Simulation summary

Y3RhZn2 [No. 123] by r2SCAN+D3(BJ)-ATM -> average volume per atom 21.4 Å^3/atom
SrLa2SnO6 [R3] by r2SCAN meta-GGA -> calculated Eg (direct) 4.506 eV